Simulation summary

With r2SCAN with HSE06 band edges, we obtain for the point defect Al_C in antifluorite dimagnesium carbide a transition level above valence band (+2/+1) of 0.48 eV, a transition level below conduction band (+2/+1) of 0.92 eV, a transition level above valence band (+1/0) of 0.83 eV, a transition level below conduction band (+1/0) of 0.57 eV, a transition level above valence band (0/-1) of 1.16 eV and a transition level below conduction band (0/-1) of 0.24 eV.